GGA-PBEsol run on NaCu3ZrTeSeS2 [Cm] (remark: doubtful: the cell and its end members may not have kept one structure) finished: energy of mixing from NaCu3ZrSe2S2 and NaCu3ZrTe2S2 in the Cmm2 structure = -10.40 meV/atom